1. HfZrO4 (Pc), interstitial O next to interstitial O, polar orthorhombic phase, Hf and Zr in alternate (001) planes, charge +2, on the O site with 2 Hf at 2.04 to 2.13 Å and 1 Zr at 2.17 Å and the O site with 2 Zr at 2.04 to 2.16 Å and 1 Hf at 2.13 Å, atom: Hf with 8 O at 2.01 to 2.69 Å, 2.1 Å from the defect: HSE06 ΔSCF on r2SCAN geometries (remark: such values missed their lab check, which had only other elements; the frozen core may make Hf's shifts 10 to 20% too large) Hf 4f XPS chemical shift relative to the defect-free host 0.38 eV
2. amorphous HfO2 on amorphous Al2O3, Hf atom (bonded to 6 O at 2.08 to 2.76 Å and 1 Al at 3.09 Å; 2.1 Å from the defect's centre; 0.4 Å into the amorphous HfO2 from the interface) at an O vacancy (charge -2; 0.5 Å into the amorphous Al2O3 from the interface) in a stack: PBEsol ΔSCF on HSE06 geometries (remark: atoms' shifts narrowly missed their lab check; one small model of the interface; the frozen core made Hf's shifts 21% too large in test molecules) Hf 4f CLS vs. mean BE inside defect-free a-HfO₂ -1.08 eV, Hf 4f ΔBE (initial-state part, ref. mean BE inside a-HfO₂ without the defect) -0.50 eV, screening contribution to the Hf 4f binding-energy shift with respect to the average inside the a-HfO₂ without the defect -0.58 eV